Co3InC (Pm-3m) by r2SCAN meta-GGA → largest atomic moment 1.04 μB, magnetisation 0.62 T, size of the spin polarisation at Fermi level 1 %, lead of parallel spins over the best other order 31 meV per magnetic atom
MgCr3VS8 (R3m) by r2SCAN meta-GGA → largest atomic moment 2.68 μB, magnetisation 0.43 T, lead of parallel spins over the best other order 14 meV per magnetic atom
BaGdCl5 (C2/c) by r2SCAN+rVV10 (remark: the magnetic order is undecided) → largest atomic moment 6.96 μB, magnetisation 0.46 T, lead of parallel spins over the best other order 0.0 meV per magnetic atom
In3CrF6 (Pnnm) by r2SCAN+U (remark: the magnetic order is undecided) → largest atomic moment 2.41 μB, magnetisation 0.20 T, lead of parallel spins over the best other order 0.0 meV per magnetic atom